Calculated properties

At the r2SCAN level, Sc₃₂AlSb₃₁ (space group No. 229) shows a density of 5.75 g/cm³, an energy above competing phases of 438 meV/atom, a cohesive energy of 3.97 eV/atom and a states at Fermi level of 1.05 per eV per atom.

According to r2SCAN, Na₂Cu₄S₃ (space group No. 12) has a density of 4.48 g/cm³, an energy above competing phases of 19 meV/atom and a cohesive energy of 3.58 eV/atom. Experimentally, it has a density of 4.45 g/cm³ (Ag4K2S3 type, single crystal, directly measured density).

According to r2SCAN, Ta₁₁WSi₂₄ (space group No. 5) has a density of 9.18 g/cm³, an energy above competing phases of 8 meV/atom, a cohesive energy of 6.20 eV/atom and a states at Fermi level of 0.33 per eV per atom.

At the r2SCAN+rVV10 level, SnBi (space group No. 119) shows a density of 8.97 g/cm³, an energy above competing phases of 91 meV/atom, a cohesive energy of 2.92 eV/atom and a states at Fermi level of 0.53 per eV per atom.

At the r2SCAN level, CaPb16Zn3Ti4Nb8O48 (space group Cm) shows a density of 7.82 g/cm³, an energy above competing phases of 40 meV/atom and a cohesive energy of 5.46 eV/atom.

According to r2SCAN, aluminium monoxycarbide (space group No. 166) has a density of 3.44 g/cm³, an energy above competing phases of 85 meV/atom and a cohesive energy of 5.83 eV/atom. Experiment gives Al2CO (wurtzite, P63mc) a density of 3.09 g/cm³ (X-ray density).

According to r2SCAN, V₃GeC (space group No. 63) has a density of 6.63 g/cm³, an energy above competing phases of -3 meV/atom, a cohesive energy of 5.64 eV/atom and a states at Fermi level of 0.55 per eV per atom.

According to r2SCAN+rVV10, RbAgSb2 (space group Cmcm) (no spin) has a density of 5.90 g/cm³, a cohesive energy of 2.62 eV/atom and a states at Fermi level of 0.324 per eV per atom.

According to r2SCAN, Ba₂₄Zr₅MoO₃₆ (space group No. 147) has a density of 6.09 g/cm³, an energy above competing phases of 52 meV/atom and a cohesive energy of 5.84 eV/atom.

At the revTPSS level, Ni₇Si₃ (space group No. 12) shows a density of 7.86 g/cm³ and a states at Fermi level of 0.47 per eV per atom.

According to r2SCAN, Ni3B (space group Pnma) has a density of 8.49 g/cm³, an energy above competing phases of -13 meV/atom, a cohesive energy of 5.25 eV/atom and a states at Fermi level of 0.65 per eV per atom. When Ni3B (Pnma) is measured, the density is 8.2 g/cm³ (orthorhombic, theoretical density).

At the r2SCAN level, HfMoO₄ (space group No. 12) shows a density of 8.18 g/cm³, an energy above competing phases of 121 meV/atom and a cohesive energy of 6.73 eV/atom.

At the HSE06 level, La24Al7VO48 (space group Cm) shows a density of 5.80 g/cm³ and an energy above competing phases of 25 meV/atom.

According to r2SCAN, PbZrO3 (space group I4/m) has a density of 6.64 g/cm³, an energy above competing phases of 91 meV/atom and a cohesive energy of 6.06 eV/atom. In experiments on PbZrO3 (Pbam), the density is 8.3 g/cm³.

According to r2SCAN+rVV10, orthorhombic zinc germanium dinitride (space group No. 33) has a density of 6.12 g/cm³, an energy above competing phases of -235 meV/atom and a cohesive energy of 4.23 eV/atom.

At the HSE06 level, DyCuOSe (space group P4/nmm) shows a density of 8.11 g/cm³ and an energy above competing phases of -27 meV/atom.

According to r2SCAN+rVV10, RbAgSn₃ (space group No. 107) has a density of 6.32 g/cm³, an energy above competing phases of 11 meV/atom, a cohesive energy of 3.06 eV/atom and a states at Fermi level of 0.38 per eV per atom.

According to r2SCAN+U, potassium iron trifluoride (space group No. 65) has a density of 3.61 g/cm³ and an energy above competing phases of -21 meV/atom.

According to LDA, CaNi₃ (space group No. 166) has a density of 6.75 g/cm³, an energy above competing phases of -3 meV/atom and a states at Fermi level of 0.91 per eV per atom.

At the r2SCAN0 level, Ba₁₁Sr₄AgO₁₆ (space group No. 139) shows a density of 5.90 g/cm³ and an energy above competing phases of 85 meV/atom.

At the r2SCAN+rVV10 level, Ra₁₉In₉N₉ (space group No. 12) shows a density of 7.41 g/cm³, an energy above competing phases of 18 meV/atom, a cohesive energy of 3.16 eV/atom and a states at Fermi level of 0.29 per eV per atom.

At the r2SCAN+rVV10 level, TeSO₄ (space group No. 9) shows a density of 4.29 g/cm³, an energy above competing phases of 88 meV/atom and a cohesive energy of 3.94 eV/atom.

At the r2SCAN+rVV10 level, In₂SbP (space group No. 115) shows a density of 5.32 g/cm³, an energy above competing phases of 51 meV/atom and a cohesive energy of 3.13 eV/atom.

At the PBEsol level, Ti₂GaC MAX phase (space group No. 194) shows a density of 5.52 g/cm³, an energy above competing phases of -23 meV/atom and a states at Fermi level of 0.32 per eV per atom.

At the r2SCAN+rVV10 level, ZnBeGe2N4 (space group Pc) shows a density of 5.62 g/cm³, an energy above competing phases of 21 meV/atom and a cohesive energy of 4.70 eV/atom.

At the r2SCAN+rVV10 level, Sn4TeS3 (space group Pmn21) shows a density of 5.16 g/cm³, an energy above competing phases of 88 meV/atom and a cohesive energy of 3.54 eV/atom.

According to r2SCAN, Zr₃IrN (space group No. 63) has a density of 9.41 g/cm³, an energy above competing phases of -16 meV/atom, a cohesive energy of 7.07 eV/atom and a states at Fermi level of 0.50 per eV per atom.

At the r2SCAN level, Fe₃Co₃Ge₂ (space group No. 47) shows a density of 8.75 g/cm³, an energy above competing phases of 70 meV/atom, a cohesive energy of 4.59 eV/atom and a states at Fermi level of 0.30 per eV per atom.

According to r2SCAN, GdFeO3-type monostrontium ruthenate has a density of 6.48 g/cm³, an energy above competing phases of -19 meV/atom, a cohesive energy of 5.37 eV/atom and a states at Fermi level of 0.24 per eV per atom. In the lab, it shows a density of 6.484 g/cm³ (orthorhombic).

At the r2SCAN level, silver(I) perrhenate (space group No. 88) shows a density of 7.12 g/cm³, an energy above competing phases of -147 meV/atom and a cohesive energy of 4.99 eV/atom. Experimentally, it has a density of 7.05 g/cm³ (298 K).

At the LDA level, Bi₈HgGe₇Se₂₀ (space group No. 156) shows a density of 7.47 g/cm³ and an energy above competing phases of 14 meV/atom.

At the r2SCAN level, strontium zincate (space group No. 152) shows a density of 5.06 g/cm³, an energy above competing phases of 27 meV/atom and a cohesive energy of 4.53 eV/atom.